{"formula": "amorphous InGaZnO4", "case": "O atom (neighbours Ga at 1.87 Å (which has 4 O), Zn at 1.92 Å (3 O), Zn at 2.08 Å (4 O), Zn at 2.19 Å (5 O)), defect-free, quenched sample 8, 1 eV broadening, energy scale calibrated to ZnO's measured peak", "xc": "r2SCAN with a full core hole", "remark": "such values missed their lab check; a learned potential made the glass", "oxygen K-edge photoabsorption onset (defined by σ reaching 0.25 Mb) [eV]": 532.17, "absorption-weighted mean photon energy ⟨E⟩ at the O K edge from 528 to 548 eV [eV]": 538.68, "position of the 1st of 2 absorption peaks at the O K edge [eV]": 534.3, "energy position of oxygen K-edge XANES peak 2 of 2 [eV]": 542.1}